## bixbyite In2O3 (space group Ia-3), Al on In's site next to Zn on In's site, charge 0, spin 1/2, on the In site with 6 O at a mean 2.18 Å and the In site with 6 O at a mean 2.19 Å, about C1 symmetry, nucleus: In with 6 O at 2.11 to 2.28 Å, 4.69 Å from the atom with the most spin
DD-PBE0 on HSE06 geometries results
remark: a lower, rearranged state exists
CQ(¹¹⁵In): -161 MHz
net unpaired spin inside the atomic Voronoi polyhedron: 0.001 electrons